Task: estimate the r²SCAN+rVV10 result for one Cr atom on unsupported 1H-MoS2 monolayer at 4% biaxial tensile strain with a closest pair of S vacancies split between the two faces (remark: this method missed its lab check).
Answer: depth of the deepest binding site below the free-atom energy (positive if bound) 3.07 eV, saddle-point energy for permeation relative to the free atom -1.25 eV, most favorable site energy measured from bulk chromium 0.68 eV, saddle-point energy for Cr permeation through the sheet, relative to bulk Cr 2.50 eV, relative energy of the deepest site (zero: adatom on pristine sheet) -1.21 eV and saddle-point energy for permeation through the sheet, relative to an adatom on the pristine sheet 0.61 eV

Task: estimate the RPBE on r²SCAN+rVV10 geometries result for Ca/GaS monolayer with one upper-face S monovacancy (one Ca atom, no substrate) (remark: the same calculation in r2SCAN+rVV10 missed its lab check; a lower state that displaces an atom of the sheet isn't counted).
Answer: depth of the deepest binding site below the free-atom energy (positive if bound) 2.04 eV and relative energy of the deepest site (zero: adatom on pristine sheet) -0.93 eV

Task: estimate the RPBE on rescaled r²SCAN geometries result for the As-O pair (As on Si's site and O off-centre on a vacant Ni site) in NiSi [Pnma] (MnP type structure, 96-site supercell, 2.89 Å apart, on lattice sites 2.39 Å apart, sharing no host neighbours, O beside 3 Si) (remark: not checked against measurements; may include binding to the vacancy beside O).
Answer: binding energy of the complex (positive if association is favoured) 0.281 eV

Task: estimate the RPBE on rescaled r²SCAN geometries result for the substitutional-interstitial Si-H pair (Si on the Ru site) in Ru [#194] (96-site supercell, 2.14 Å apart, sharing 4 host neighbours, H beside 5 Ru) (remark: not checked against measurements).
Answer: binding energy of the complex (positive if association is favoured) -0.219 eV

Task: estimate the RPBE on r²SCAN+rVV10 geometries result for one Y atom on free-standing monolayer 1T-HfSe2 with two Se vacancies, one in each face and as close as they can be (remark: the same calculation in r2SCAN+rVV10 missed its lab check; the empty opening is metastable).
Answer: depth of the deepest binding site below the free-atom energy (positive if bound) 3.85 eV and relative energy of the deepest site (zero: adatom on pristine sheet) -0.11 eV

Task: estimate the r²SCAN+rVV10 result for single V atom on freestanding 1T-HfSe2 monolayer with one Se vacancy in the top Se layer (remark: this method missed its lab check).
Answer: depth of the deepest binding site below the free-atom energy (positive if bound) 3.35 eV, most favorable site energy measured from bulk vanadium 1.57 eV and relative energy of the deepest site (zero: adatom on pristine sheet) -0.34 eV

Q: What does RPBE on rescaled r²SCAN geometries give for the substitutional-interstitial Cu-N pair (Cu on the Al site) in Al [#225] (108-site supercell, 3.38 Å apart, sharing 2 host neighbours, N beside 4 Al) (remark: not checked against measurements; may not be converged with the k-mesh)?
A: The binding energy of the complex (positive if association is favoured) is 0.006 eV.

Task: estimate the RPBE on r²SCAN+rVV10 geometries result for single Y atom on freestanding 1T-PtS2 monolayer with two S vacancies at nearest sites on opposite faces (remark: the same calculation in r2SCAN+rVV10 missed its lab check; the empty opening is metastable; a lower state that displaces an atom of the sheet isn't counted).
Answer: depth of the deepest binding site below the free-atom energy (positive if bound) 6.40 eV and relative energy of the deepest site (zero: adatom on pristine sheet) -2.63 eV